Computed values

MACE-MPA-0 (machine-learned potential) gives ordered Ge$_{0.75}$Sn$_{0.25}$Se$_{0.25}$Te$_{0.75}$ (R3m) a lowest Γ-point phonon frequency excluding acoustic modes (imaginary reported as negative) of 38.11 cm-1. PET-MAD-S 1.6+D3(BJ) (machine-learned potential) gives C$_{22}$H$_{14}$N$_{2}$ (P2$_{1}$/c) (at 6 GPa) a lowest Γ-point phonon frequency excluding acoustic modes (imaginary reported as negative) of 62.76 cm-1. PET-OMat-S (machine-learned potential) gives VTa$_{2}$Se$_{4}$ (C2/m) a lowest Γ-point phonon frequency excluding acoustic modes (imaginary reported as negative) of 82.02 cm-1. r2SCAN+D3(BJ) predicts that C$_{14}$H$_{9}$I (Pnma) has a lowest Γ-point phonon frequency excluding acoustic modes (imaginary reported as negative) of 19.56 cm-1. PET-OMat-S (machine-learned potential) predicts that Cd4Sn3Se2Te5 (R3m) has a lowest Γ-point phonon frequency excluding acoustic modes (imaginary reported as negative) of -38.39 cm-1. DFT-PBEsol gives CaLa$_{2}$O$_{4}$ (Fd$\bar{3}$m) a lowest Γ-point phonon frequency excluding acoustic modes (imaginary reported as negative) of 47.89 cm-1, an orientationally averaged electronic relative permittivity ε$_{r}$,∞ of 3.929, a polarization-averaged long-wavelength refractive index of 1.982 and a birefringence (n$_{e}$ − n$_{o}$) of 0.000. rVV10 gives C$_{10}$H$_{6}$Tl$_{2}$F$_{4}$N$_{4}$ (C2/m) (at 4 GPa) a lowest Γ-point phonon frequency excluding acoustic modes (imaginary reported as negative) of -26.84 cm-1. SevenNet-0 (machine-learned potential) predicts that Ca4PbSeI2 (P2/m) (remark: doubtful: it relaxed to a cell whose proportions differ from the given one's by over 8%) has a lowest Γ-point phonon frequency excluding acoustic modes (imaginary reported as negative) of 28.46 cm-1. DFT-PBEsol gives MoRuAl (P-6m2) a lowest Γ-point phonon frequency excluding acoustic modes (imaginary reported as negative) of -88.88 cm-1. MACE-MPA-0 (machine-learned potential) predicts that Sc$_{2}$TiP$_{3}$ (P$\bar{3}$m1) has a lowest Γ-point phonon frequency excluding acoustic modes (imaginary reported as negative) of 140.7 cm-1. MEAM (force field) predicts that MnNi$_{2}$Co$_{3}$ (C2/m) has a lowest Γ-point phonon frequency excluding acoustic modes (imaginary reported as negative) of 169.9 cm-1. PET-OMat-S (machine-learned potential) predicts that Ti$_{3}$Ni$_{2}$Si$_{3}$Ge (Cm) has a lowest Γ-point phonon frequency excluding acoustic modes (imaginary reported as negative) of 93.56 cm-1. DFT-PBEsol gives Ag$_{2}$Zn$_{3}$Tl$_{3}$ (R32) a lowest Γ-point phonon frequency excluding acoustic modes (imaginary reported as negative) of 19.60 cm-1. DFT-PBEsol gives Y$_{2}$Fe$_{2}$O$_{5}$ (P4$_{2}$/m) a lowest Γ-point phonon frequency excluding acoustic modes (imaginary reported as negative) of 125.0 cm-1. PET-OMat-S (machine-learned potential) predicts that Mg4Be3S6Se (R3m) has a lowest Γ-point phonon frequency excluding acoustic modes (imaginary reported as negative) of 36.72 cm-1. DFT-PBEsol predicts that La$_{3}$Al$_{15}$Si$_{5}$O$_{37}$ (Cc) (remark: doubtful: the cell isn't fully relaxed) has a lowest Γ-point phonon frequency excluding acoustic modes (imaginary reported as negative) of 63.13 cm-1. SevenNet-0+D3(BJ) (machine-learned potential) gives C$_{4}$Br$_{2}$F$_{6}$Te (C2/c) a lowest Γ-point phonon frequency excluding acoustic modes (imaginary reported as negative) of -34.60 cm-1. MACE-MPA-0 (machine-learned potential) gives PdS (P6$_{3}$/mmc) a lowest Γ-point phonon frequency excluding acoustic modes (imaginary reported as negative) of 60.38 cm-1. DFT-r2SCAN gives trigonal Se (remark: doubtful: it relaxed to a cell whose proportions differ from the given one's by over 8%) a lowest Γ-point phonon frequency excluding acoustic modes (imaginary reported as negative) of 91.81 cm-1. PET-OMat-S (machine-learned potential) gives W$_{2}$Hf$_{3}$C$_{5}$ (R$\bar{3}$m) a lowest Γ-point phonon frequency excluding acoustic modes (imaginary reported as negative) of 73.88 cm-1. DFT-PBEsol gives HgAg$_{4}$ (Immm) a lowest Γ-point phonon frequency excluding acoustic modes (imaginary reported as negative) of 48.01 cm-1. DFT-PBEsol gives RhCoInAl (F$\bar{4}$3m) a lowest Γ-point phonon frequency excluding acoustic modes (imaginary reported as negative) of 173.4 cm-1. SevenNet-0 (machine-learned potential) gives Cs2NaRuC6N6 (Fm-3m) a lowest Γ-point phonon frequency excluding acoustic modes (imaginary reported as negative) of -62.54 cm-1. PET-OMat-S+D3(BJ) (machine-learned potential) predicts that In$_{2}$B$_{2}$Al$_{3}$P$_{7}$ (R3m) has a lowest Γ-point phonon frequency excluding acoustic modes (imaginary reported as negative) of 36.67 cm-1.